Calculations on Ge4HfNb in F222, orthorhombic with DFT (PBEsol) yield a density of states within about 0.2 eV of the Fermi level of 0.308 states/eV per atom.